compound & case & method & remark & result \\
\hline
In substituting for one Ti atom at a depth of 5.1 Å in Si/Ti-terminated TiSi(210) & axes b < c < a & RPBE on rescaled rev-vdW-DF2 geometries & the same calculation in rev-vdW-DF2 missed its lab check on pure metals & ΔE_sub (In from InH3(g) − 3/2 H2(g), Ti to Ti(s)) 2.31 eV \\
Ir in place of one Si atom in the top plane of the Ni/Si-terminated NiSi(010) surface & axes b < a < c & BEEF-vdW on rescaled rev-vdW-DF2 geometries & the same calculation in rev-vdW-DF2 missed its lab check on pure metals; a host atom moved far off its site & substitutional formation energy E_form (Ir supplied by solid iridium, Si removed to solid silicon) 1.05 eV; segregation energy E_seg with respect to the same type of site at a depth of 5.0 Å (negative if this site is favoured) -1.11 eV \\
Sb at an Ta site in a-Ta4N5 & mean over sites & RPBE on r²SCAN geometries & not checked against measurements; a learned potential made the glass & E_sub (vs. bulk Sb and bulk Ta) 3.69 eV \\
Ti_Mo defect 0.7 Å below the Mo(111) surface & - & RPBE on rescaled rev-vdW-DF2 geometries & the same calculation in rev-vdW-DF2 missed its lab check on pure metals & substitutional formation energy E_form (Ti supplied by solid titanium, Mo removed to solid molybdenum) -0.39 eV; segregation energy E_seg with respect to the same type of site at a depth of 5.2 Å (negative if this site is favoured) 0.13 eV \\
substitutional Br at the Mo site 2.3 Å below the Mo/Si-terminated (110) surface of tetragonal MoSi2 & Br relaxes off the site & BEEF-vdW on rescaled rev-vdW-DF2 geometries & the same calculation in rev-vdW-DF2 missed its lab check on pure metals; a host atom moved far off its site; metastable, as a structure with a displaced host atom lies over 1 eV lower & E_f(Br_Mo) vs. HBr(g) − 0.5 H2(g) and solid Mo 5.72 eV; segregation energy E_seg with respect to the same type of site at a depth of 4.6 Å (negative if this site is favoured) -2.02 eV \\
substitutional Ta at the Si site 2.1 Å below the Sc-terminated ScSi(010) surface & axes c < a < b, Ta relaxes off the site & r²SCAN+rVV10 on rescaled rev-vdW-DF2 geometries & the same calculation in rev-vdW-DF2 missed its lab check on pure metals; a host atom moved far off its site & substitutional formation energy E_form (Ta supplied by solid tantalum, Si removed to solid silicon) 3.46 eV \\
Ru_Si in Ti5Si3(0001) (top surface layer, Si/Ti-terminated) & - & BEEF-vdW on rescaled rev-vdW-DF2 geometries & the same calculation in rev-vdW-DF2 missed its lab check on pure metals & substitutional formation energy E_form (Ru supplied by solid ruthenium, Si removed to solid silicon) 1.08 eV \\
Zn in place of one Cu atom in the top plane of the Cu(100) surface & - & r²SCAN+rVV10 on rescaled rev-vdW-DF2 geometries & the same calculation in rev-vdW-DF2 missed its lab check on pure metals & substitutional formation energy E_form (Zn supplied by solid zinc, Cu removed to solid copper) -0.53 eV; segregation energy E_seg with respect to the same type of site at a depth of 5.4 Å (negative if this site is favoured) -0.27 eV \\